Calculated properties

Formula, Symmetry, Case, Functional, Remark, Result
hafnium titanium nitride Hf₅TiN₅, "C2/m, #12", "(100) facet, 14.1 Å thick layer", HSE06 hybrid DFT, -, density of electronic states g(E) within roughly 0.2 eV on either side of the Fermi level 0.311 states/eV per atom
Ag7Cu3, P4/mmm, "(110) surface, 8.1 Å film", EAM (force field), -, surface energy σ 1.03 J/m^2
In₂Zn₂AgNaS₆, "Pm, #6", -, GGA-PBEsol, -, average distance between Zn and its 4 nearest neighbours 2.336 Å
ordered W₀.₅Mo₀.₅Ge, -, "(11-20) thin film, thickness ≈ 10 Å, Si substituted for the outermost Ge", HSE06 hybrid DFT, -, density of electronic states g(E) within roughly 0.2 eV on either side of the Fermi level 0.318 states/eV per atom
Nb2Te3, C2/m, "(010) surface, 5.5 Å film", GGA-PBEsol, -, workfunction 4.59 eV
(10-10) intermetallic GdPt₂In surface, "P6₃/mmc, #194", 11.8 Å thick layer, GGA-PBEsol, -, computed bandgap energy 0.00 eV
tetragonal Nb₄N₃, -, "Mg substituting for Nb (Mg_Nb) (5-fold site), dopant: Mg, 25%", r2SCAN-L, -, density of electronic states g(E) within roughly 0.4 eV on either side of the Fermi level 0.308 states/eV per atom
intermetallic LaPt₄Zn₆, "P-6m2, #187", "neutral Zn vacancy (V_Zn) (12-fold site), supercell size: 33 atoms, reference: pure elements", optB88-vdW, doubtful: it includes the strain energy of another functional's geometry, formation energy E_f 1.37 eV
(010) intermetallic Ru₄Ni surface, "Immm, #71", 7.4 Å thick layer, DFT-LDA, -, density of electronic states g(E) within roughly 0.2 eV on either side of the Fermi level 1.403 states/eV per atom
Zn₃AuRhIrZr₃, "P3, #143", "Fe substituting for Ir (Fe_Ir), 1 out of 6", HSE06 hybrid DFT, doubtful: it includes the strain energy of another functional's geometry, ΔE_sub 3.13 eV
(101) intermetallic Ti₃Mo₂Zn surface, "P4/mmm, #123", 6.0 Å thick layer, r2SCAN meta-GGA, -, surface energy σ 2.40 J/m^2
PrTeCl, "P4/nmm, #129", "Se substituting for Cl (Se_Cl), dopant: Se, 25%", HSE06 hybrid DFT, -, computed widest DOS gap near the Fermi level E_F 0.679 eV; computed E_LUMO − E_HOMO 0.000 eV